Calculated properties

With HSE12s, we obtain for La4PSeS2 (space group I-4m2, no. 119) a calculated energy band gap of 0.0 eV.